Simulation summary

With hybrid DFT (HSE06), we obtain for the tetragonal CuAlSe₂(110)/cubic ZnS(110) heterojunction a valence band discontinuity ΔEv (positive if higher in CuAlSe₂) of 1.16 eV.